First-principles data

With r2SCAN ΔSCF on r2SCAN+rVV10 geometries, we obtain for an N atom (in C6H16HfN2; bonded to 2 C and Hf) of the adsorbed product of the step O-H* + O-Hf(NEtMe)3* → (O)2Hf(NEtMe)2* + HNEtMe (earlier: Hf(NEtMe)4 binds at O-H and loses NEtMe as HNEtMe) on monoclinic HfO₂(-111) hydroxylated to 2.3 bridged and 2.3 terminal OH groups/nm² (adsorbate coverage of 0.76 per nm²) (remark: not checked against measurements; the product may have lower forms) a nitrogen 1s core-level shift (CLS) from the N site with 2 C and one Hf as nearest neighbours in an isolated Hf(NEtMe)4 molecule of -0.15 eV, an initial-state N 1s CLS (ref. N bound to 2 C and Hf in TEMAH gas) of 0.63 eV and a ΔBE_final-state(N 1s) relative to N bonded to 2 C and Hf in TEMAHf(g) of -0.78 eV. With r2SCAN ΔSCF on r2SCAN+rVV10 geometries, we obtain for an N atom (in C2H6N; bonded to 2 C, and to 2 Mo of the surface) of reacted Ta(NMe2)5 (split into C8H24N4Ta (on Mo and O) and C2H6N (on Mo)) on p(2×1)-O/Mo(110) (0.5 ML, threefold hollow) (adsorbate coverage of 0.89 per nm²) (remark: not checked against measurements; other products may be lower) a N 1s XPS chemical shift vs. the mean for inequivalent N atoms bonded to 2 C and Ta in gas-phase Ta[N(CH3)2]5 (adsorbate-free surface work function added) of 0.57 eV, an initial-state part of the N 1s shift (relative to N bonded to 2 C and Ta in gaseous Ta(NMe2)5, the mean over its unlike such atoms, after adding the adsorbate-free surface's work function) of 2.75 eV and a final-state (screening) part of the N 1s shift (relative to N bonded to 2 C and Ta in gaseous Ta(NMe2)5, the mean over its unlike such atoms, after adding the adsorbate-free surface's work function) of -2.18 eV.